First-principles data

orthorhombic Y2GeTe7 in Cmmm
functional: r2SCAN+D4, for the best-conducting or the mean polarisation
lowest plasmon energy for the most conductive or the average polarisation: 16.71 eV

LiMgPdSi in F-43m
functional: r2SCAN, for the best-conducting or the mean polarisation
lowest plasmon energy for the most conductive or the average polarisation: 2.11 eV

cubic Cu4Be3Al in Im-3m
functional: r2SCAN, for the best-conducting or the mean polarisation
lowest plasmon energy for the most conductive or the average polarisation: 2.56 eV

hexagonal PbTaS2 in P63/mmc
functional: r2SCAN+rVV10, for the best-conducting or the mean polarisation
remark: above a zero of ε1 at 1.87 eV that is too damped to count
lowest plasmon energy for the most conductive or the average polarisation: 18.98 eV

hexagonal CaAu2 in P6/mmm, wavelength: 633, thickness: 10
functional: PBEsol, for the best-conducting or the mean polarisation
lowest plasmon energy for the most conductive or the average polarisation: 7.98 eV

TlTe2 in P-3m1, wavelength: 532, thickness: 10
functional: PBEsol, for the best-conducting or the mean polarisation
lowest plasmon energy for the most conductive or the average polarisation: 14.00 eV

SrTl5 in P-62m
functional: r2SCAN, for the best-conducting or the mean polarisation
remark: above a zero of ε1 at 0.64 eV that is too damped to count
lowest plasmon energy for the most conductive or the average polarisation: 9.96 eV

Nb3AlB5 in P-62m, wavelength: 633, thickness: 10
functional: r2SCAN, for the best-conducting or the mean polarisation
lowest plasmon energy for the most conductive or the average polarisation: 22.32 eV

B2 YPd
functional: r2SCAN, for the best-conducting or the mean polarisation
remark: above a zero of ε1 at 2.78 eV that is too damped to count
lowest plasmon energy for the most conductive or the average polarisation: 11.13 eV

tetragonal SrPt2Al2 in I4/mmm
functional: r2SCAN, for the best-conducting or the mean polarisation
lowest plasmon energy for the most conductive or the average polarisation: 13.33 eV

rhombohedral Hg3B2F7 in R-3m
functional: r2SCAN+rVV10, for the best-conducting or the mean polarisation
lowest plasmon energy for the most conductive or the average polarisation: 2.48 eV

cubic BaTh3P4 in Pm-3m, wavelength: 633, thickness: 10
functional: PBEsol, for the best-conducting or the mean polarisation
lowest plasmon energy for the most conductive or the average polarisation: 11.67 eV